DFT results

solid Hf(C9H19O4Si2)2(OSiMe3)2 (C9H19O4Si2 has SMILES C[Si](C)(C)OC(=O)C=C([O-])O[Si](C)(C)C), molecular crystal, space group C2/c, 2 formula units per primitive cell, hypothetical packing copied from the Zr analogue
functional: rev-vdW-DF2
remark: this method missed its lab check on differences between like compounds
change in zero-point energy on sublimation: -6.7 kJ/mol